Simulation summary

Bi₃AsTe₃ (P2₁/m)
functional: DFT-r2SCAN
remark: doubtful: it includes the strain energy of another functional's geometry
formation enthalpy: -0.12 eV per atom